DFT results

Compound; Symmetry; Case; Method; Result
ScSbSe3; P21/m; +0.8% biaxial strain in the (001) plane; HSE06+D3; "distance from Sc to its farthest first-shell neighbor 2.824 Å; strain perpendicular to the (001) plane -0.671 %"
monoclinic ordered Sc2S0.5Se2.5; C2/m, monoclinic; uniaxially strained by +1.6% along [100]; r2SCAN meta-GGA; "distance from Sc to its farthest first-shell neighbor 2.842 Å; ⟨ε_⊥⟩ -0.410 %"
La4Sc4Ge4CN; Cmmm; -; r2SCAN meta-GGA; distance from Sc to its farthest first-shell neighbor 2.238 Å
monoclinic ordered Ga0.4Sc0.6N; C2/m, monoclinic; +1% isotropic strain within the (010) plane; r2SCAN meta-GGA; "distance from Sc to its farthest first-shell neighbor 2.289 Å; strain perpendicular to the (010) plane -0.767 %"
orthorhombic Sc4P3S; Cmmm, orthorhombic; -1.6% isotropic strain within the (100) plane; r2SCAN meta-GGA; "distance from Sc to its farthest first-shell neighbor 2.668 Å; strain perpendicular to the (100) plane 0.941 %"
orthorhombic LaScAl2O6; Imm2, orthorhombic; -; r2SCAN meta-GGA; distance from Sc to its farthest first-shell neighbor 2.182 Å
orthorhombic Sc6IrCo5; Cmmm, orthorhombic; uniaxially strained by +3% along [001]; GGA-PBEsol; "distance from Sc to its farthest first-shell neighbor 3.250 Å; ⟨ε_⊥⟩ -1.000 %"
monoclinic ordered Y3Sc0.5Ga0.5N4; P2/m, monoclinic; +3% isotropic strain within the (001) plane; r2SCAN meta-GGA; "distance from Sc to its farthest first-shell neighbor 2.406 Å; strain perpendicular to the (001) plane -1.482 %"
monoclinic ScSb3Se4TeS; Pm, monoclinic; at a pressure of 4.5 GPa; HSE06+D3; "distance from Sc to its farthest first-shell neighbor 2.729 Å; (V − V_0)/V_0 -11.27 %"
orthorhombic Sc3RhNi2Ge3; Amm2, orthorhombic; -; r2SCAN meta-GGA; distance from Sc to its farthest first-shell neighbor 3.396 Å
monoclinic Sc2Cu6Ge; C2/m, monoclinic; at a pressure of 3 GPa; r2SCAN meta-GGA; "distance from Sc to its farthest first-shell neighbor 3.390 Å; (V − V_0)/V_0 -2.300 %"
ScSe3; Cmcm; -2.4% uniaxial strain along [010]; r2SCAN+D3(BJ); "distance from Sc to its farthest first-shell neighbor 2.934 Å; ⟨ε_⊥⟩ 0.172 %"